DFT results

r2SCAN + SOC gives hole transport in tetragonal ordered Mg0.5Cd0.5S in P-4m2, No. 115 a Seebeck coefficient at 900 K (doping 1e+18 per cm³) of 793 μV/K, a Seebeck coefficient at 900 K (doping 1e+19 per cm³) of 595 μV/K, a Seebeck coefficient at 900 K (doping 1e+20 per cm³) of 398 μV/K and a Seebeck coefficient at 900 K (doping 1e+21 per cm³) of 213 μV/K.
HSE06 + SOC gives holes in Al5O3N3 in Pmm2 a Seebeck coefficient at 900 K (doping 1e+18 per cm³) of 774 μV/K, a Seebeck coefficient at 900 K (doping 1e+19 per cm³) of 576 μV/K, a Seebeck coefficient at 900 K (doping 1e+20 per cm³) of 377 μV/K and a Seebeck coefficient at 900 K (doping 1e+21 per cm³) of 172 μV/K.
r2SCAN + SOC predicts that conduction electrons in tetragonal BeSiSb2 in I-42d, No. 122 (remark: The undoped crystal's own electrons and holes change the coefficient by 10 μV/K or more up to 10¹⁸ per cm³ at 600 K and up to 10¹⁹ at 900 K, and the second set's often at heavier doping and lower temperature too. Those values, of which some even have their sign reversed, hang on the gap, and on giving electrons and holes the same relaxation time. r2SCAN usually makes a gap too narrow. HSE06 gives these bands a gap of 0.73 eV) has a Seebeck coefficient at 900 K (doping 1e+18 per cm³) of 6 μV/K, a Seebeck coefficient at 900 K (doping 1e+19 per cm³) of -284 μV/K, a Seebeck coefficient at 900 K (doping 1e+20 per cm³) of -224 μV/K and a Seebeck coefficient at 900 K (doping 1e+21 per cm³) of -106 μV/K.
r2SCAN + SOC predicts that hole transport in rhombohedral Ba3Bi2O8 in R-3m, No. 166 has a Seebeck coefficient at 900 K (doping 1e+18 per cm³) of 805 μV/K, a Seebeck coefficient at 900 K (doping 1e+19 per cm³) of 607 μV/K, a Seebeck coefficient at 900 K (doping 1e+20 per cm³) of 410 μV/K and a Seebeck coefficient at 900 K (doping 1e+21 per cm³) of 224 μV/K.